Calculated properties

Within r²SCAN+U, La2NiTiO6 (space group P21/m) is found to have a lowest optical vibration of 85 cm⁻¹.